Si/C co-substituted wurtzite AlN (2.08% of cation sites Si, 2.08% of anion sites C), stress-free, one quasi-random Al47SiCN47 cell, single domain by DFT-HSE06 (remark: the same calculation in r2SCAN+rVV10 missed its lab check) → piezo coefficient d33 5.2 pm/V, piezo coefficient d31 -2.1 pm/V, piezo coefficient d15 -2.6 pm/V, clamped-film piezoelectric coefficient d33,f along c 4.02 pm/V
Pca2₁ Hf₀.₅Zr₀.₅O₂ with 12.5% Nd on cation sites, compensated by vacancies on 3.12% of O sites, stress-free, one quasi-random Hf14Zr14Nd4O62 cell, single domain, axis 1 the long one and 3 along the polarization as counted from fluorite by DFT (LDA) (remark: not checked against measurements) → piezo coefficient d33 -2.8 pm/V, piezo coefficient d31 2.0 pm/V, piezo coefficient d32 -2.9 pm/V, piezo coefficient d15 3.8 pm/V, piezo coefficient d24 12.5 pm/V, clamped-film piezoelectric coefficient d33,f along c -3.17 pm/V
wurtzite Ga₀.₇₅Sc₀.₂₅N alloyed with Y at 16.7% of the cation sites, stress-free, one quasi-random Ga28Sc12Y8N48 cell, single domain by DFT-HSE06 (remark: the same calculation in r2SCAN+rVV10 missed its lab check) → piezo coefficient d33 22.7 pm/V, piezo coefficient d31 -8.6 pm/V, piezo coefficient d15 -3.4 pm/V, clamped-film piezoelectric coefficient d33,f along c 11.84 pm/V
vacancy-compensated Be-doped wurtzite Al₀.₇₅Sc₀.₂₅N (Be on 6.25% of cation sites, vacancies on 2.08% of N sites), stress-free, one quasi-random Al33Sc12Be3N47 cell, single domain by DFT (LDA) (remark: the same calculation in r2SCAN+rVV10 missed its lab check) → piezo coefficient d33 17.6 pm/V, piezo coefficient d31 -6.6 pm/V, piezo coefficient d15 -3.1 pm/V, clamped-film piezoelectric coefficient d33,f along c 10.16 pm/V